Q: What does r²SCAN+rVV10 give for the reaction B(C2H5)3(g) + NH2* → NH(B(C2H5)2)* + C2H6(g) (exchange with a surface group; the two bonds swap partners) at a surface Al atom on otherwise H-covered AlN(0001) (H on three top atoms in four, a neighbouring Al bears H, 1.00 nm² cell) (remark: not checked against measurements; the surface rearranged as it relaxed)?
A: The reaction energy (from the separated reactants to the separated products) is -1.42 eV, the reaction energy (from the separated reactants to the adsorbed products, before desorption) is -1.60 eV and the desorption energy of the gaseous product is 0.18 eV.

Q: What does r2SCAN meta-GGA give for an O atom (bonded to 1 In, 1 Ga and 1 Zn; to 1 In, 1 Ga and 2 Zn without the defect; 2.74 Å from the defect) at an O vacancy (charge +2; the missing O was bonded to 3 In; nearest metals In at 2.0 Å, In at 2.3 Å, In at 2.4 Å, Ga at 3.1 Å and Ga at 3.4 Å) in amorphous indium gallium zinc oxide with an atomic ratio of In:Ga:Zn = 3:2:1 (remark: not checked against measurements; a learned potential made the glass; without the cell's charged background, about 0.2 eV higher per unit of positive charge; with the core hole its sign may differ)?
A: The initial-state O 1s binding-energy shift (relative to its element's mean in the defect-free film) is 0.13 eV and the initial-state O 1s binding-energy shift (relative to the same atom without the defect) is -0.10 eV.

Q: What does r2SCAN meta-GGA give for a Zn atom (bonded to 4 O; 3.91 Å from the defect) at an O vacancy with one H 3.5 Å away (charge -1; as H on metal; the missing O was bonded to 3 In and 1 Ga; the metals nearest to the vacant site are In at 1.6 Å, In at 1.8 Å, In at 2.2 Å, Zn at 3.5 Å and Ga at 3.6 Å) in amorphous InGaZnO4 (remark: not checked against measurements; a learned potential made the glass; metals trap two of the electrons, and in HSE06 such forms are almost never as stable as charge +1; without the cell's charged background, about 0.2 eV higher per unit of positive charge; with the core hole its sign may differ)?
A: The initial-state Zn 1s binding-energy shift (relative to its element's mean in the defect-free film) is -0.09 eV and the initial-state Zn 1s binding-energy shift (relative to the same atom without the defect) is -0.10 eV.

Task: estimate the RPBE result for diffusion of the pair of substitutional Mn and a vacancy on Al sites along the Σ5 (310)[001] symmetric tilt grain boundary in L12 Al3Sc (remark: not checked against measurements).
Answer: segregation energy from the same defect in bulk Al3Sc (negative if bound) -2.04 eV

Q: What does ωB97M-V/SMD//B3LYP-D4 give for Ge–O bond cleavage by H3PO4 in the germanium silicate cluster model GeF3-OSi(OH)3 in aqueous solution (3 additional explicit water molecules, 1 M etchant, associative mechanism) (remark: this method missed its lab check; the change with temperature is unreliable)?
A: The Gibbs energy barrier at 80 °C (largest rise from the reactants or any minimum reached first) is 55.3 kJ/mol, the log10 of the Eyring rate per bond in s⁻¹ (80 °C, 1 mol/L of etchant) is 4.7, the Gibbs energy barrier at 160 °C (largest rise from the reactants or any minimum reached first) is 56.8 kJ/mol and the log10 of the Eyring rate per bond in s⁻¹ (160 °C, 1 mol/L of etchant) is 6.1.

Q: What does RPBE//rev-vdW-DF2 give for the reaction Hf(N(CH3)2)3(Cp)* → Hf(N(CH3)2)2(Cp)* + N(CH3)2* on Si-terminated HfSi(210) (axes b < c < a) (remark: this method puts whole depositions too far uphill)?
A: The reaction energy (each species adsorbed separately) is -1.14 eV.

Q: What does RPBE ΔSCF on r²SCAN+rVV10 geometries give for a surface Ti atom (bonded to 8 Si, and to Cl and Al of the adsorbate; 0.1 Å above the adsorbate-free surface's top heavy atom) beside reacted AlMeCl2 (inserted into a surface bond) on bare, unpassivated (001) surface of the C54 polymorph of TiSi2 (adsorbed at an areal density of 0.64/nm²) (remark: its lab check passed, but had no case like this; the thin slab distorts; the surface is metastable, as it has a lower form; its calibration, in a metal, may not carry over; other products may be lower)?
A: The core-level Ti 2p3/2 binding energy (from the Fermi level, calibrated to one measured line) is 454.13 eV.

Q: What does RPBE on rescaled rev-vdW-DF2 geometries give for one Sc atom filling a single Al vacancy in the top atomic layer of the Al-terminated (110) facet of Al3Ti (remark: the same calculation in rev-vdW-DF2 missed its lab check on pure metals)?
A: The substitution energy (Sc taken from solid Sc, Al returned to solid Al) is 0.36 eV and the segregation energy (from the like site 5.4 Å deep, negative if this site is favored) is -0.67 eV.